Calculated properties

Au_5 on clean InP(110), most stable 3D or vertical isomer by r2SCAN+rVV10 → shortest Au-Au internuclear distance in the cluster 2.60 Å, minimum distance to surface P atoms 2.27 Å, net Bader charge of the cluster -0.91 e, net Hirshfeld spin moment of the cluster 0.2 μB, energy to detach the cluster from the support with its shape held frozen (positive if bound) 7.46 eV
4-atom Au nanocluster on a single-layer 1T-PtSe2 nanosheet, minimum-energy surface-parallel geometry by r2SCAN+rVV10 → shortest Au-Au internuclear distance in the cluster 2.63 Å, minimum distance to surface Se atoms 2.52 Å, net Bader charge of the cluster -0.09 e, net Hirshfeld spin moment of the cluster 0.0 μB, energy to detach the cluster from the support with its shape held frozen (positive if bound) 2.38 eV